PET-OMat-S (machine-learned potential) gives rhombohedral La2Pd6Al (space group R-3m, #166) a G_VRH of 37.59 GPa, a Hill Young's modulus EH of 100.7 GPa, a C11 of 163.2 GPa, a C12 of 72.69 GPa, a C13 of 80.17 GPa and a C33 of 145.3 GPa.
PET-OMat-S (machine-learned potential) gives Co8C3N (space group C2/m) a G_VRH of 99.84 GPa, a Hill Young's modulus EH of 263.4 GPa, a frequency of the highest optical mode at Γ in the computed cell of 745.1 cm⁻¹, a ΔE_mix vs. Pnnm Co2N and Pnnm Co2C of -7.261 meV per atom, an isotropic Poisson ratio (VRH) of 0.319 and a longitudinal wave velocity of the polycrystalline aggregate of 6.904 km/s.
SevenNet-0 (machine-learned potential) predicts that hexagonal Sc3Pd2AlGa3 (space group P-6, #174) has a G_VRH of 14.54 GPa, a Hill Young's modulus EH of 41.23 GPa, a C11 of 124.7 GPa, a C12 of 85.63 GPa, a C13 of 87.11 GPa and a C33 of 79.39 GPa.
SevenNet-0 (machine-learned potential) predicts that monoclinic OsRh4 (space group C2/m, #12) has a G_VRH of 59.77 GPa, a Hill Young's modulus EH of 166.6 GPa, a C11 of 369.2 GPa, a C12 of 227.7 GPa, a C13 of 205.2 GPa and a C33 of 345.7 GPa.